First-principles data

Calculations on tetragonal Cu2InAlTe4 in I-42m, #121 with r2SCAN+rVV10 yield a pressure dependence ∂ν_i/∂P of the highest-frequency vibration of 8.5 cm-1/GPa, a Grüneisen constant of the highest-frequency vibration of 1.43, a lowest Grüneisen parameter among modes from 50 cm-1 upward of -1.9 and a bulk modulus of elasticity of 56 GPa.
With r2SCAN, we obtain for La4Al3O10 in I4/mmm a pressure dependence ∂ν_i/∂P of the highest-frequency vibration of 4.9 cm-1/GPa, a Grüneisen constant of the highest-frequency vibration of 1.43, a lowest Grüneisen parameter among modes from 50 cm-1 upward of 0.84 and a bulk modulus of elasticity of 195 GPa.
With r2SCAN, we obtain for 8H-ZnS a pressure dependence ∂ν_i/∂P of the highest-frequency vibration of 4.9 cm-1/GPa, a Grüneisen constant of the highest-frequency vibration of 1.13, a lowest Grüneisen parameter among modes from 50 cm-1 upward of -1.1 and a bulk modulus of elasticity of 78 GPa. In experiments on ZnS (phase not stated), the bulk modulus is 76.37 GPa.
With r2SCAN+rVV10, we obtain for laitakarite (Bi4Se3) a pressure dependence ∂ν_i/∂P of the highest-frequency vibration of 1.6 cm-1/GPa, a Grüneisen constant of the highest-frequency vibration of 0.30, a lowest Grüneisen parameter among modes from 50 cm-1 upward of 0.2 and a bulk modulus of elasticity of 35 GPa.
With r2SCAN, we obtain for wurtzite GaP in P63mc a pressure dependence ∂ν_i/∂P of the highest-frequency vibration of 5.4 cm-1/GPa, a Grüneisen constant of the highest-frequency vibration of 1.26, a lowest Grüneisen parameter among modes from 50 cm-1 upward of -1.0 and a bulk modulus of elasticity of 87 GPa. Experimentally, GaP (zincblende, F-43m) has a bulk modulus of 88.7 GPa.
With r2SCAN, we obtain for hexagonal BaPt in P6_3/mmc, #194 a pressure dependence ∂ν_i/∂P of the highest-frequency vibration of 5.6 cm-1/GPa, a Grüneisen constant of the highest-frequency vibration of 2.10, a lowest Grüneisen parameter among modes from 50 cm-1 upward of 0.9 and a bulk modulus of elasticity of 53 GPa.
Calculations on monoclinic ordered Mg0.25Zn0.75S in Pm, #6 with r2SCAN yield a pressure dependence ∂ν_i/∂P of the highest-frequency vibration of 7.6 cm-1/GPa, a Grüneisen constant of the highest-frequency vibration of 1.50, a lowest Grüneisen parameter among modes from 50 cm-1 upward of -1.2 and a bulk modulus of elasticity of 73 GPa.
Calculations on tetragonal ordered Ga0.5Al0.5P in P-4m2, #115 with r2SCAN yield a pressure dependence ∂ν_i/∂P of the highest-frequency vibration of 6.6 cm-1/GPa, a Grüneisen constant of the highest-frequency vibration of 1.34, a lowest Grüneisen parameter among modes from 50 cm-1 upward of -1.0 and a bulk modulus of elasticity of 89 GPa.
Calculations on tetragonal Ba2Mn3Sb2O2 in I4/mmm, #139 with r2SCAN yield a pressure dependence ∂ν_i/∂P of the highest-frequency vibration of 6.8 cm-1/GPa, a Grüneisen constant of the highest-frequency vibration of 1.07, a lowest Grüneisen parameter among modes from 50 cm-1 upward of 0.74 and a bulk modulus of elasticity of 55 GPa.
With r2SCAN, we obtain for SrRu2P2 in I4/mmm a pressure dependence ∂ν_i/∂P of the highest-frequency vibration of 3.0 cm-1/GPa, a Grüneisen constant of the highest-frequency vibration of 0.64, a lowest Grüneisen parameter among modes from 50 cm-1 upward of 0.42 and a bulk modulus of elasticity of 83 GPa.
Calculations on tetragonal SrAl4 in I4/mmm, #139 with r2SCAN yield a pressure dependence ∂ν_i/∂P of the highest-frequency vibration of 9.5 cm-1/GPa, a Grüneisen constant of the highest-frequency vibration of 1.48, a lowest Grüneisen parameter among modes from 50 cm-1 upward of 1.16 and a bulk modulus of elasticity of 57 GPa.
With r2SCAN, we obtain for cubic NiInCr4Se8 in F-43m, #216 a pressure dependence ∂ν_i/∂P of the highest-frequency vibration of 5.1 cm-1/GPa, a Grüneisen constant of the highest-frequency vibration of 1.30, a lowest Grüneisen parameter among modes from 50 cm-1 upward of -0.1 and a bulk modulus of elasticity of 73 GPa.
Calculations on tetragonal AgCuHgSiS4 in I-4, #82 with r2SCAN yield a pressure dependence ∂ν_i/∂P of the highest-frequency vibration of 7.9 cm-1/GPa, a Grüneisen constant of the highest-frequency vibration of 1.14, a lowest Grüneisen parameter among modes from 50 cm-1 upward of 0.7 and a bulk modulus of elasticity of 72 GPa.
Calculations on hexagonal Hf2S in P6_3/mmc, #194 with r2SCAN yield a pressure dependence ∂ν_i/∂P of the highest-frequency vibration of 4.1 cm-1/GPa, a Grüneisen constant of the highest-frequency vibration of 1.78, a lowest Grüneisen parameter among modes from 50 cm-1 upward of 0.4 and a bulk modulus of elasticity of 139 GPa.
Calculations on orthorhombic CaCd2 in Imma, #74 with r2SCAN yield a pressure dependence ∂ν_i/∂P of the highest-frequency vibration of 9.4 cm-1/GPa, a Grüneisen constant of the highest-frequency vibration of 2.20, a lowest Grüneisen parameter among modes from 50 cm-1 upward of 0.8 and a bulk modulus of elasticity of 41 GPa.
Calculations on tetragonal Rb2PdI2Br4 in I4/mmm, #139 with r2SCAN+rVV10 yield a pressure dependence ∂ν_i/∂P of the highest-frequency vibration of 5.3 cm-1/GPa, a Grüneisen constant of the highest-frequency vibration of 0.39, a lowest Grüneisen parameter among modes from 50 cm-1 upward of -0.3 and a bulk modulus of elasticity of 19 GPa.
Calculations on CrB-type HfAl with r2SCAN yield a pressure dependence ∂ν_i/∂P of the highest-frequency vibration of 4.7 cm-1/GPa, a Grüneisen constant of the highest-frequency vibration of 1.44, a lowest Grüneisen parameter among modes from 50 cm-1 upward of 1.04 and a bulk modulus of elasticity of 124 GPa.
With r2SCAN+rVV10, we obtain for tetragonal AgCd2GaTe4 in I-42m, #121 a pressure dependence ∂ν_i/∂P of the highest-frequency vibration of 6.7 cm-1/GPa, a Grüneisen constant of the highest-frequency vibration of 1.53, a lowest Grüneisen parameter among modes from 50 cm-1 upward of -0.8 and a bulk modulus of elasticity of 46 GPa.
With r2SCAN+rVV10, we obtain for sulvanite-type Cu3NbTe4 a pressure dependence ∂ν_i/∂P of the highest-frequency vibration of 2.1 cm-1/GPa, a Grüneisen constant of the highest-frequency vibration of 0.30, a lowest Grüneisen parameter among modes from 50 cm-1 upward of -0.2 and a bulk modulus of elasticity of 38 GPa.
Calculations on orthorhombic CsErZnSe3 in Cmcm, #63 with r2SCAN+rVV10 yield a pressure dependence ∂ν_i/∂P of the highest-frequency vibration of 3.1 cm-1/GPa, a Grüneisen constant of the highest-frequency vibration of 0.38, a lowest Grüneisen parameter among modes from 50 cm-1 upward of 0.38 and a bulk modulus of elasticity of 29 GPa.
With r2SCAN+rVV10, we obtain for CuAu-ordered CuAlSe2 in P-4m2, #115 a pressure dependence ∂ν_i/∂P of the highest-frequency vibration of 1.9 cm-1/GPa, a Grüneisen constant of the highest-frequency vibration of 0.12, a lowest Grüneisen parameter among modes from 50 cm-1 upward of 0.12 and a bulk modulus of elasticity of 23 GPa. As measured, CuAlSe2 (chalcopyrite, I-42d) has a bulk modulus of 84 GPa.
With r2SCAN+rVV10, we obtain for La4Sb3 in I-43d a pressure dependence ∂ν_i/∂P of the highest-frequency vibration of 4.1 cm-1/GPa, a Grüneisen constant of the highest-frequency vibration of 1.70, a lowest Grüneisen parameter among modes from 50 cm-1 upward of 0.4 and a bulk modulus of elasticity of 60 GPa.
With r2SCAN, we obtain for LaPdTl in P-62m a pressure dependence ∂ν_i/∂P of the highest-frequency vibration of 3.1 cm-1/GPa, a Grüneisen constant of the highest-frequency vibration of 1.90, a lowest Grüneisen parameter among modes from 50 cm-1 upward of 1.6 and a bulk modulus of elasticity of 79 GPa.
With r2SCAN+rVV10, we obtain for tetragonal BaSr3Sb2O in I4mm, #107 a pressure dependence ∂ν_i/∂P of the highest-frequency vibration of 13.3 cm-1/GPa, a Grüneisen constant of the highest-frequency vibration of 1.97, a lowest Grüneisen parameter among modes from 50 cm-1 upward of -0.72 and a bulk modulus of elasticity of 42 GPa.
With r2SCAN, we obtain for CuV3O8 in P-1 a pressure dependence ∂ν_i/∂P of the highest-frequency vibration of 2.3 cm-1/GPa, a Grüneisen constant of the highest-frequency vibration of 0.09, a lowest Grüneisen parameter among modes from 50 cm-1 upward of -1.3 and a bulk modulus of elasticity of 36 GPa.
With r2SCAN+rVV10, we obtain for monoclinic Au3F8 in P2_1/c, #14 a pressure dependence ∂ν_i/∂P of the highest-frequency vibration of 1.6 cm-1/GPa, a Grüneisen constant of the highest-frequency vibration of 0.08, a lowest Grüneisen parameter among modes from 50 cm-1 upward of -0.03 and a bulk modulus of elasticity of 31 GPa.
Calculations on Ti2CdC MAX phase with r2SCAN yield a pressure dependence ∂ν_i/∂P of the highest-frequency vibration of 4.6 cm-1/GPa, a Grüneisen constant of the highest-frequency vibration of 0.90, a lowest Grüneisen parameter among modes from 50 cm-1 upward of 0.86 and a bulk modulus of elasticity of 123 GPa.
With r2SCAN+rVV10, we obtain for In3AlAs4 in P-43m a pressure dependence ∂ν_i/∂P of the highest-frequency vibration of 7.8 cm-1/GPa, a Grüneisen constant of the highest-frequency vibration of 1.50, a lowest Grüneisen parameter among modes from 50 cm-1 upward of -2.3 and a bulk modulus of elasticity of 64 GPa.
Calculations on Ta3AlC2 MAX phase with r2SCAN yield a pressure dependence ∂ν_i/∂P of the highest-frequency vibration of 3.6 cm-1/GPa, a Grüneisen constant of the highest-frequency vibration of 1.23, a lowest Grüneisen parameter among modes from 50 cm-1 upward of 1.0 and a bulk modulus of elasticity of 238 GPa.
Calculations on CsCl-type MnNi with r2SCAN yield a pressure dependence ∂ν_i/∂P of the highest-frequency vibration of 2.8 cm-1/GPa, a Grüneisen constant of the highest-frequency vibration of 1.61, a lowest Grüneisen parameter among modes from 50 cm-1 upward of 1.61 and a bulk modulus of elasticity of 151 GPa.
Calculations on tetragonal AgAuF4 in I4/mcm, #140 with r2SCAN yield a pressure dependence ∂ν_i/∂P of the highest-frequency vibration of 2.9 cm-1/GPa, a Grüneisen constant of the highest-frequency vibration of 0.27, a lowest Grüneisen parameter among modes from 50 cm-1 upward of -0.03 and a bulk modulus of elasticity of 52 GPa.
With r2SCAN, we obtain for orthorhombic PrPtAl in Pnma, #62 a pressure dependence ∂ν_i/∂P of the highest-frequency vibration of 4.6 cm-1/GPa, a Grüneisen constant of the highest-frequency vibration of 1.81, a lowest Grüneisen parameter among modes from 50 cm-1 upward of 1.1 and a bulk modulus of elasticity of 106 GPa.